## CrPt3(0001) [P63/mmc], slab thickness = 6.7 Å
r2SCAN+rVV10 results
net spin moment: 0.88 μB/atom

## Ca5MnP4 [Cm]
r2SCAN+rVV10 results
remark: not the ground state
net spin moment: 0.50 μB/atom

## ferberite (FeWO4) [P2/c], (001) surface, 4.9 Å film
BEEF-vdW results
net spin moment: 0.67 μB/atom

## LaNi9In2(1 0 0) [P4/mbm], slab thickness = 8.2 Å
HSE results
net spin moment: 0.60 μB/atom